Simulation summary

[r²SCAN+D3(BJ)] 27R-carborundum (No. 160), -2% [0001] uniaxial strain: orientationally averaged electronic relative permittivity εr,∞ = 6.576, directionally averaged long-wavelength refractive index = 2.564, birefringence (ne − no) = 0.020 [expt.: unstrained SiC (moissanite, P63mc): size of the birefringence = 0.043 (synthetic); unstrained SiC (phase not stated): electronic permittivity = 6.7 (approximate), refractive index = 2.64 (at 632 nm)]
[AK13] ordered MgS₀.₂Se₀.₈ (No. 71): orientationally averaged electronic relative permittivity εr,∞ = 4.927, directionally averaged long-wavelength refractive index = 2.220
[DFT (PBEsol)] ordered Mg₀.₄Cd₀.₆Se (No. 160) (remark: doubtful): orientationally averaged electronic relative permittivity εr,∞ = 6.392, directionally averaged long-wavelength refractive index = 2.528
[DFT (PBEsol)] AgRbS (No. 129) (remark: doubtful): orientationally averaged electronic relative permittivity εr,∞ = 6.233, directionally averaged long-wavelength refractive index = 2.497
[r2SCAN meta-GGA] CaO (burnt lime), 8 GPa: orientationally averaged electronic relative permittivity εr,∞ = 3.556, directionally averaged long-wavelength refractive index = 1.886, birefringence (ne − no) = 0.000 [expt.: CaO (Fm-3m) at ambient pressure: refractive index = 1.82; CaO (rocksalt, Fm-3m) at ambient pressure: electronic permittivity = 3.33]
[r²SCAN+D3(BJ)-ATM] ScSr₂O₃Cl (No. 129): orientationally averaged electronic relative permittivity εr,∞ = 3.568, directionally averaged long-wavelength refractive index = 1.889, birefringence (ne − no) = -0.010
[DFT-LDA] pyrochlore-type scandium pyrosilicate, biaxially strained by -3% in the (111) plane: orientationally averaged electronic relative permittivity εr,∞ = 4.432, directionally averaged long-wavelength refractive index = 2.105, birefringence (ne − no) = 0.010 [expt.: unstrained Sc2Si2O7 (thortveitite, C2/m): refractive index = 1.756 (single crystal, at 589 nm, least principal value)]
[DFT (PBEsol)] Ba₃As₂P₄N₈O₆ (No. 2): orientationally averaged electronic relative permittivity εr,∞ = 4.038, directionally averaged long-wavelength refractive index = 2.010
[DFT (PBEsol)] Cs₂TeCl₄I₂ (No. 139): orientationally averaged electronic relative permittivity εr,∞ = 4.356, directionally averaged long-wavelength refractive index = 2.087
[DFT (PBEsol)] Sc₃AgAs₂Se₂ (No. 115), constrained to the AgAl₃As₂Se₂ lattice (remark: doubtful): orientationally averaged electronic relative permittivity εr,∞ = 9.094, directionally averaged long-wavelength refractive index = 3.016
[DFT (PBEsol)] Sr2PdO4 (Cmmm) (remark: doubtful): orientationally averaged electronic relative permittivity εr,∞ = 4.868, directionally averaged long-wavelength refractive index = 2.206
[r2SCAN meta-GGA] ordered CdS₀.₄Te₀.₆ (No. 119) (remark: doubtful): orientationally averaged electronic relative permittivity εr,∞ = 6.917, directionally averaged long-wavelength refractive index = 2.630